First-principles data

At the hybrid DFT (HSE06) level, the complex formed by a tin atom occupying a hafnium lattice site and nitrogen at an interstitial site in monoclinic HfO2 [P21/c] (most stable geometry for each charge state) (remark: the supercell may bias an open shell's anisotropy; not checked against measurements) shows a (0/-1) charge transition level above the VBM at -1.5% hydrostatic volume change of 2.552 eV, a (0/-1) charge transition level above the VBM at +1.5% hydrostatic volume change of 2.520 eV, a thermodynamic transition level ε(0/-1) relative to the valence band maximum under -2% biaxial strain in the (001) plane of 2.544 eV, a thermodynamic transition level ε(0/-1) relative to the valence band maximum under +2% biaxial strain in the (001) plane of 2.524 eV, a thermodynamic transition level ε(0/-1) relative to the valence band maximum, uniaxial stress along [100] giving -1% strain of 2.599 eV and a thermodynamic transition level ε(0/-1) relative to the valence band maximum, uniaxial stress along [100] giving +1% strain of 2.452 eV.